Computed values

r2SCAN + spin-orbit coupling gives holes in Ca$_2$NF in Fd$\bar{3}$m (remark: The holes are so heavy that they may hop rather than move in bands, which the calculation assumes) a Seebeck coefficient (1e+18 cm⁻³ doping, 600 K) of 908 uV/K, a Seebeck coefficient (1e+19 cm⁻³ doping, 600 K) of 710 uV/K, a Seebeck coefficient (1e+20 cm⁻³ doping, 600 K) of 512 uV/K and a Seebeck coefficient (1e+21 cm⁻³ doping, 600 K) of 313 uV/K.

HSE06 + spin-orbit coupling gives electrons in RbBe$_2$(BO$_3$)F$_2$ in R32 a Seebeck coefficient (1e+18 cm⁻³ doping, 600 K) of -506 uV/K, a Seebeck coefficient (1e+19 cm⁻³ doping, 600 K) of -310 uV/K and a Seebeck coefficient (1e+20 cm⁻³ doping, 600 K) of -133 uV/K.

HSE06 + spin-orbit coupling gives electrons in Ba$_5$As$_2$O$_2$ in Ima2 a Seebeck coefficient (1e+18 cm⁻³ doping, 600 K) of -463 uV/K, a Seebeck coefficient (1e+19 cm⁻³ doping, 600 K) of -274 uV/K, a Seebeck coefficient (1e+20 cm⁻³ doping, 600 K) of -140 uV/K and a Seebeck coefficient (1e+21 cm⁻³ doping, 600 K) of -50 uV/K.

r2SCAN + spin-orbit coupling predicts that electrons in ε-In$_2$S$_3$ has a Seebeck coefficient (1e+18 cm⁻³ doping, 600 K) of -300 uV/K and a Seebeck coefficient (1e+19 cm⁻³ doping, 600 K) of -128 uV/K.

r2SCAN + spin-orbit coupling predicts that electrons in P$_2$TeSe$_6$ in R3 (remark: The undoped crystal's own electrons and holes change the coefficient by 10 μV/K or more up to 10¹⁸ per cm³ at 900 K, and the second set's often at heavier doping and lower temperature too. Those values hang on the gap, and on giving electrons and holes the same relaxation time. r2SCAN usually makes a gap too narrow. HSE06 gives these bands a gap of 1.58 eV) has a Seebeck coefficient (1e+18 cm⁻³ doping, 600 K) of -698 uV/K, a Seebeck coefficient (1e+19 cm⁻³ doping, 600 K) of -500 uV/K, a Seebeck coefficient (1e+20 cm⁻³ doping, 600 K) of -303 uV/K and a Seebeck coefficient (1e+21 cm⁻³ doping, 600 K) of -122 uV/K.

HSE06 + spin-orbit coupling predicts that holes in Sr$_2$Ca(BO$_3$)$_2$ in C2/m has a Seebeck coefficient (1e+18 cm⁻³ doping, 600 K) of 715 uV/K, a Seebeck coefficient (1e+19 cm⁻³ doping, 600 K) of 517 uV/K, a Seebeck coefficient (1e+20 cm⁻³ doping, 600 K) of 320 uV/K and a Seebeck coefficient (1e+21 cm⁻³ doping, 600 K) of 138 uV/K.

HSE06 + spin-orbit coupling gives electrons in Ag3Cu3P2S8 in P1 a Seebeck coefficient (1e+18 cm⁻³ doping, 600 K) of -422 uV/K, a Seebeck coefficient (1e+19 cm⁻³ doping, 600 K) of -233 uV/K, a Seebeck coefficient (1e+20 cm⁻³ doping, 600 K) of -110 uV/K and a Seebeck coefficient (1e+21 cm⁻³ doping, 600 K) of -81 uV/K.

HSE06 + spin-orbit coupling predicts that holes in Ca3Ta2O8 in C2/c has a Seebeck coefficient (1e+18 cm⁻³ doping, 600 K) of 757 uV/K, a Seebeck coefficient (1e+19 cm⁻³ doping, 600 K) of 558 uV/K, a Seebeck coefficient (1e+20 cm⁻³ doping, 600 K) of 359 uV/K and a Seebeck coefficient (1e+21 cm⁻³ doping, 600 K) of 151 uV/K.